- Mn-Pd-Au-Ni compound MnPd3Au2Ni6 [Pmm2, orthorhombic]: BEEF-vdW magnetization M 0.65 Bohr magnetons per atom
- U-Ni-Al compound U2Ni3Al [P6_3/mmc, hexagonal], (10-10) surface plane, 4.5-Å-thick slab: LDA magnetization M 0.62 Bohr magnetons per atom
- Ir-Co compound IrCo3 [P-6m2, hexagonal], (11-20) surface plane, 5.2-Å-thick slab: r2SCAN magnetization M 1.58 Bohr magnetons per atom
- HfMoO4 (hafnium molybdenum oxide) [I4_1/amd, tetragonal], (110) surface plane, 3.5-Å-thick slab: N12 magnetization M 0.33 Bohr magnetons per atom